DFT results

According to r2SCAN ΔSCF on r2SCAN+rVV10 geometries, a Zr atom (in C6H18N3Zr; bonded to 3 N, and to 3 O of the surface) of the adsorbed product of the step O-H* + Zr(NMe2)4 → O-Zr(NMe2)3* + HNMe2 on hydroxylated (001) surface of monoclinic ZrO2 with 7.5 bridging OH groups per nm² (coverage 0.93 per nm²) (remark: its lab check passed, but had no case like this; the product may have lower forms; less sure for a transition metal in a compound) has a core-level Zr 3d5/2 binding-energy shift (relative to the substrate's own line) of -0.98 eV, an initial-state part of the Zr 3d5/2 shift (relative to the substrate's own line) of -0.98 eV and a final-state (screening) part of the Zr 3d5/2 shift (relative to the substrate's own line) of 0.00 eV.
According to PBEsol on r2SCAN geometries, amorphous Ru50Zr50 with one Zr atom replaced by Li (mean over sites) (remark: not checked against measurements; a learned potential made the glass; only 1 site gave a value) has a substitution energy (against bulk Li and bulk Zr) of 1.74 eV.